Simulation summary

Formula, System, Theory, Remark, "Built-in voltage (top electron barrier minus bottom, at zero displacement field) [V]"
shorted metal-ferroelectric-metal structure of Pca2_1 Hf0.5Zr0.5O2(001) with W(110) as top and bottom electrodes, "t = 8 cation layers, cation-ordered, W (bcc) strained to lattice-match the film, abrupt monodomain model, P = 0 for cubic fluorite, 1/2 excess H per outermost cation site at the upper interface", LDA on r2SCAN+rVV10 geometries, "not checked against measurements; such voltages were far off in lab checks, mostly with the wrong sign", 0.02
polar Pca2_1 Hf0.5Zr0.5O2(001) slab between the Ti faces of two TiN(111) electrodes shorted together, "8 cation planes thick, ordered alloy, rock-salt TiN strained to fit the film, abrupt single-domain model, polarization counted from cubic fluorite, with 1 O removed for each outermost cation at its top interface", r2SCAN+rVV10, "not checked against measurements; a band edge is near the Fermi level in r2SCAN+rVV10, so carriers may spill into the film; electrons in the film probably pin an interface's barrier; such voltages were far off in lab checks, mostly with the wrong sign", -0.01
shorted metal-ferroelectric-metal structure of Pca2_1 ZrO2(001) with W(110) as top and bottom electrodes, "8 cation planes thick, bcc W strained to fit the film, abrupt single-domain model, polarization counted from cubic fluorite, with 1/2 O added for each outermost cation at its top interface", LDA on r2SCAN+rVV10 geometries, "not checked against measurements; such voltages were far off in lab checks, mostly with the wrong sign", -0.30
shorted capacitor of wurtzite Al0.67Sc0.33N (0001) on Pt(111) and under Nb-ended NbN(111), "8 cation planes thick, ordered alloy with zigzag chains of the rarer cation, fcc Pt and rock-salt NbN strained to fit the film, abrupt single-domain model", LDA on r2SCAN+rVV10 geometries, "not checked against measurements; the top electrode is strained by up to 5.0%; a band edge is near the Fermi level in r2SCAN+rVV10, so carriers may spill into the film; such voltages were far off in lab checks, mostly with the wrong sign", -1.08
polar Pca2_1 HfO2(001) slab between the Ti faces of two TiN(111) electrodes shorted together, "8 cation planes thick, rock-salt TiN strained to fit the film, abrupt single-domain model, polarization counted from cubic fluorite, with 1/2 O removed and 1/2 N added for each outermost cation at its top interface", TASK on r2SCAN+rVV10 geometries, "not checked against measurements; a band edge is near the Fermi level in r2SCAN+rVV10, so carriers may spill into the film; electrons in the film probably pin an interface's barrier; such voltages were far off in lab checks, mostly with the wrong sign", -0.46